Computed values

PBEsol on HSE06 geometries run on cubic GaAs, W_i center, charge +2, spin 1, about C3v symmetry, nucleus: As with 4 Ga at 2.46 to 2.55 Å and 1 W at 2.85 Å, 2.85 Å from the atom with the most spin, mean of 3 alike finished: ⁷⁵As nuclear quadrupole coupling constant = 56.3 MHz, spin density integrated over the atom's Voronoi cell = 0.032 electrons